Computed values

[r2SCAN] aluminum (Al) [Fm-3m], stretched along [111] with all other stress components relaxed to a constant 2 GPa hydrostatic tension, stress and strain in excess of their hydrostatic values: bond length d of the most stretched Al–Al pair at a tensile strain of 0% = 2.841 Å, bond length d of the most stretched Al–Al pair at a tensile strain of 1% = 2.858 Å, bond length d of the most stretched Al–Al pair at a tensile strain of 2.5% = 2.883 Å, bond length d of the most stretched Al–Al pair at a tensile strain of 5% = 2.926 Å, bond length d of the most stretched Al–Al pair at a tensile strain of 7.5% = 2.971 Å, bond length d of the most stretched Al–Al pair at a tensile strain of 10% = 3.016 Å
[r2SCAN] fcc Rh(111) / 1 atomic plane of hcp Ru(0001) / fcc Rh(111) junction, listed from the bottom up, strained by up to 0.4%, close-packed rows parallel, the two leads twinned (remark: an idealized interface): lower rhodium net Bader charge per unit area = -1.0 e/nm², σ_Bader(Ru) = 2.1 e/nm², σ_Bader(Rh, top) = -1.0 e/nm²
[HSE06 on r2SCAN+rVV10 geometries] freestanding (100)-oriented Hf0.5Zr0.5O2 thin film 6 cation layers thick, cut from the ferroelectric orthorhombic Pca2_1 phase, clean 1×2 slab, polar axis along c, alternating Hf/Zr layers (remark: not checked against measurements; the k-mesh can miss a band edge): IE (positive polar face) = 8.12 eV, ionization potential (IP) of the negative polar face = 8.31 eV, EA (positive polar face) = 3.11 eV, electron affinity (EA) on the face with negative polarisation charge = 3.30 eV, computed band gap E_g (counting any surface states) = 5.01 eV
[PBEsol (partly with r2SCAN force constants) + T-matrix and Boltzmann transport] silicon-I, Rh on a lattice site, defects of charge +1 at 1 × 10²⁰ cm⁻³, no scattering by free electrons or holes (remark: the same calculation in r2SCAN missed its lab check on dopants that give free carriers; from a small supercell, whose images affect the defect strongly): mean phonon-defect scattering rate τ⁻¹ at 1 THz from the mass perturbation V_M alone = 0.27 ns⁻¹, mean phonon-defect scattering rate τ⁻¹ at 1.5 THz from the mass perturbation V_M alone = 1.9 ns⁻¹, mean phonon-defect scattering rate τ⁻¹ at 2 THz from the mass perturbation V_M alone = 11 ns⁻¹, mean phonon-defect scattering rate τ⁻¹ at 3 THz from the mass perturbation V_M alone = 170 ns⁻¹, mean phonon-defect scattering rate τ⁻¹ at 4 THz from the mass perturbation V_M alone = 54 ns⁻¹, mean phonon-defect scattering rate τ⁻¹ at 6 THz from the mass perturbation V_M alone = 46 ns⁻¹
[HSE06 (relaxed in HSE06)] N occupying the oxygen site in amorphous 2:1:3 In-Ga-Zn oxide, on a host O site, original nearest neighbours Zn (1.85 Å), Zn (2.10 Å) and In (2.15 Å) (remark: a learned potential made the glass; not checked against measurements, and a related check on crystals missed; one site in one model): energy change on filling the oxygen vacancy from ½N2 (charge 0 before and -1 after, Fermi level at the conduction band edge, negative if favourable) = 1.29 eV, energy change on filling the oxygen vacancy from ½N2 (charge +2 before and -1 after, Fermi level at the conduction band edge, negative if favourable) = 1.40 eV
[r2SCAN] In-Ga-Zn oxide (amorphous, 1:1:2 metal atomic ratio), Zn atom (with a share of the trapped electrons; neighbours O at 1.94, 2.02 and 2.17 Å; nearest metal In at 2.63 Å; 2.33 Å from the defect) at interstitial H (charge -1; as a hydroxyl; nearest metals Zn at 2.3 Å, Zn at 2.4 Å, In at 2.5 Å, Zn at 2.8 Å and Zn at 3.1 Å) (remark: not checked against measurements; a learned potential made the glass; metals trap two of the electrons, and in HSE06 such forms are almost never as stable as charge +1; without the cell's charged background, about 0.2 eV higher per unit of positive charge; with the core hole its sign may differ): Zn 1s binding energy shift without final-state effects, relative to the Zn average in the defect-free film = 0.65 eV, initial-state contribution to the Zn 1s binding energy shift, referenced to the same atom with no defect present = 0.64 eV
[ωB97M-V//ωB97X-D3(BJ)] intermediate in the mechanism of Ir(SiH3)(CO)3 + SiH3CH2CHCH2 formation from Ir(CH2CHCH2)(CO)3 + Si2H6 by vapor-phase silylation, singlet, containing the reactant's Ir–C bond and the product's Ir–Si bond but no other reacting bond (remark: not checked against measurements): enthalpy relative to the separated reactants at 298 K = -91.1 kJ mol⁻¹
[r2SCAN+rVV10] SiO2 (amorphous, surface OH: 4.1 nm⁻²), band of the antisymmetric Si-O stretch of O bonded to two Si (one mode per cell) at the reacting site after the step O-H* + SiCl4 → O-SiCl3* + HCl, A_cell = 1.5 nm² (remark: one small patch, and a learned potential made the glass; the product may have lower forms): average length of the stretching bonds = 1.606 Å, axial component of the bond's Cartesian interatomic force constant = 28.1 eV/Å²
[ωB97X-D3(BJ)] gaseous YCl3(C2H4)⁺, doublet, in loosely held pieces, cation of: trichloro(ethylene)yttrium (remark: DFT may falsely share the charge between the ion's pieces): ZPE = 1.525 eV
[RPBE] cobalt disilicide (CoSi2) [Fm-3m], fluorite structure, (111)[-1-12] shear, other stress components relaxed (remark: past the first instability in r2SCAN): Cauchy shear stress τ under 35% shear deformation = 15.9 GPa, Cauchy shear stress τ under 38.5% shear deformation = 16.5 GPa, Cauchy shear stress τ under 40.2% shear deformation = 16.5 GPa, Cauchy shear stress τ under 42% shear deformation = 11.5 GPa
[r2SCAN on r2SCAN+rVV10 geometries] O(2×2)/Ru(0001) surface with hcp-site O at 1/4 ML coverage, surface Ru atom (bonded to 9 Ru, and to F of the adsorbate; 1.2 Å below the adsorbate-free surface's top heavy atom; one of 3 alike) beside reacted ClF3 (split into Cl (on Ru) and 3 × F (on Ru)), areal coverage of 0.99 per square nanometer (remark: other products may be lower): ground-state q_Bader(Ru) = 0.34 e, Bader charge on Ru in the core-hole state, including the charge of the hole = 0.01 e
[transition-state theory on optB88-vdW//r2SCAN+rVV10] clean (001) surface of C54-TiSi2, tricarbonyl(1,3-cyclohexadiene)ruthenium adsorbed, slab cell with a surface area of 1.57 nm² (remark: not checked against measurements; includes a rearrangement of the surface; the adsorbed molecule has a nearly broken bond; the slab has a lower form): Arrhenius E_a for molecular desorption at 250 °C = 2.92 eV, log10 of the molecular desorption rate constant in s⁻¹ at 150 °C = -13.2, log10 of the molecular desorption rate constant in s⁻¹ at 250 °C = -6.5, log10 of the molecular desorption rate constant in s⁻¹ at 350 °C = -2.0, log10 of the molecular desorption rate constant in s⁻¹ at 450 °C = 1.2